{"compound": "Sr3CdF8", "space_group": "Pm-3m", "system": "on the lattice of Ca3CdF8", "method": "PBE", "calculated E_g^dir [eV]": 5.508}
{"compound": "Ga4TeSeS2", "space_group": "Fmm2, no. 42", "method": "LAK", "calculated E_g^dir [eV]": 0.415}